Computed values

According to DFT-r2SCAN, the (100) facet of SnCu3 [Pmmn] (D0a structure, axes b < c < a, 16.4 Å slab, with a stepped cut in a cell of 4.28 × 9.56 Å, for the Sn atom 0.81 Å below the outermost atom) has a q_Bader of 0.26 e and a d_min(Sn-Cu) of 2.623 angstrom.
At the DFT-r2SCAN level, the (111) facet of boron nitride [F-43m] (B atom 1.75 Å beneath the outermost atom on one side of a stepped slab, thickness 18.8 Å, in-plane cell 5.11 Å × 5.11 Å, cell angle 60°) (remark: may depend on the slab's thickness; the slab has begun to turn into another phase) shows a q_Bader of 2.23 e and a d_min(B-N) of 1.562 angstrom.
According to DFT-r2SCAN, the (001) facet of silica [P4_2/mnm] (rutile-type structure, 16.0 Å slab, with a stepped cut in a cell of 5.92 × 5.92 Å, for the outermost O atom) (remark: may depend on the slab's thickness) has a q_Bader of -1.57 e and a d_min(O-Si) of 1.619 angstrom.
At the r2SCAN+rVV10 level, the (001) surface of P [Cmce] (black-phosphorus-type structure, axes a < c < b, 17.9 Å slab, with a stepped cut in a cell of 3.30 × 10.68 Å, for the P atom 0.92 Å below the outermost atom) shows a q_Bader of 0.01 e and a nearest-neighbor P-P distance of 2.235 angstrom.
According to DFT-r2SCAN, the (001) facet of platinum silicide [Pnma] (MnP-type structure, axes b < a < c, 17.9 Å slab, cut between atomic planes 0.98 Å apart, with Si outermost on both sides, reconstructed in a cell of 5.61 × 7.22 Å, on one of the slab's two faces, for the outermost Si atom) (remark: in r2SCAN the structure is unstable, or nearly so, even before it's strained) has a q_Bader of 0.56 e and a d_min(Si-Pt) of 2.486 angstrom.
According to DFT-r2SCAN, the (100) facet of boron phosphide [F-43m] (cut across a 1.13 Å interplanar spacing, 18.1 Å slab with P and B terminations on opposite faces, 3.21 × 6.41 Å reconstructed supercell, P-terminated surface, B lying 1.05 Å under the outermost atom) (remark: may depend on the slab's thickness) has a q_Bader of 0.59 e and a d_min(B-P) of 1.957 angstrom.
According to DFT-r2SCAN, the (10-10) facet of Al3Ni2 [P-3m1] (D513 structure, 17.3 Å slab, cut between atomic planes 1.16 Å apart, with Al outermost on one side and Ni and Al on the other, reconstructed in a cell of 6.30 × 6.30 Å at 101°, on the side cut with Ni and Al outermost, for the outermost Al atom) has a q_Bader of 1.21 e and a d_min(Al-Ni) of 2.317 angstrom.
At the DFT-r2SCAN level, the (101) facet of vanadium trialuminide [I4/mmm] (D0₂₂, 17.0 Å slab, stepped surface, 4.89 × 7.21 Å surface cell at 74°, Al atom 0.71 Å below the topmost atom) (remark: r2SCAN probably overstates the clean faces' magnetism) shows a q_Bader of 0.02 e, a nearest-neighbor Al-Al distance of 2.655 angstrom and an atomic magnetic moment of 0.04 μ_B.
According to DFT-r2SCAN, the (111) facet of strontium oxide [Fm-3m] (step-cut slab, t = 17.9 Å, 2D cell parameters 7.30 Å, 7.30 Å and 60°, Sr atom nearest the vacuum on one side) (remark: may depend on the slab's thickness) has a q_Bader of 1.48 e and a d_min(Sr-O) of 2.309 angstrom.
According to DFT-r2SCAN, the (111) facet of titanium nitride [Fm-3m] (N atom 0.33 Å beneath the outermost atom on one side of a stepped slab, thickness 17.1 Å, in-plane cell 5.98 Å × 5.98 Å, cell angle 60°) (remark: r2SCAN probably overstates the clean faces' magnetism) has a q_Bader of -1.63 e and a d_min(N-Ti) of 1.957 angstrom.